With PBEsol+DMFT, we obtain for TiAg5 [P4/mmm] (on the lattice of ZrAg5) a largest lasting moment of a d shell in the paramagnet of 0.725 μB, a largest instantaneous moment of a d shell of 1.808 μB and a mass enhancement of the quasiparticles of 1.462. Calculations on SrV2PdS8 [P-3] with PBEsol+DMFT yield a largest lasting moment of a d shell in the paramagnet of 0.058 μB and a largest instantaneous moment of a d shell of 1.716 μB. Calculations on Mg2NbPb [C2/m] with PBEsol+DMFT yield a largest lasting moment of a d shell in the paramagnet of 0.596 μB, a largest instantaneous moment of a d shell of 1.895 μB and a mass enhancement of the quasiparticles of 1.381. With PBEsol+DMFT, we obtain for rutile-type RuO2 (under biaxial strain of -2.25% in the (001) plane) a largest lasting moment of a d shell in the paramagnet of 0.517 μB, a largest instantaneous moment of a d shell of 1.621 μB and a mass enhancement of the quasiparticles of 1.536. With PBEsol+DMFT, we obtain for CoNi2Ga [P4/mmm] a largest lasting moment of a d shell in the paramagnet of 1.163 μB, a largest instantaneous moment of a d shell of 1.666 μB and a mass enhancement of the quasiparticles of 3.041. With PBEsol+DMFT, we obtain for A15 V3Ga [Pm-3n] a largest lasting moment of a d shell in the paramagnet of 0.441 μB, a largest instantaneous moment of a d shell of 1.919 μB and a mass enhancement of the quasiparticles of 1.403. With PBEsol+DMFT, we obtain for ordered FeRh3Al1.5Ga0.5 [I4mm] a largest lasting moment of a d shell in the paramagnet of 2.976 μB and a largest instantaneous moment of a d shell of 3.101 μB. Calculations on TiTa3Si2 [Fmm2] (under biaxial strain of +1% in the (001) plane) with PBEsol+DMFT yield a largest lasting moment of a d shell in the paramagnet of 0.115 μB, a largest instantaneous moment of a d shell of 1.609 μB and a mass enhancement of the quasiparticles of 1.046.